Simulation summary

Hf1 Mo1 N2 (P-6m2, no. 187) was studied in DFT-PBEsol (remark: doubtful), where its resistivity from phonons at 300 K (in the basal plane) equals 126.5 μΩ cm, its resistivity from phonons at 300 K (along c) equals 160.3 μΩ cm, its electron-phonon coupling constant λ equals 2.304 and its electrons' mean free path at 300 K equals 0.892 nm.

fluorite-type PtSn2 was studied in DFT-r2SCAN, where its formation energy equals -0.44 eV/atom.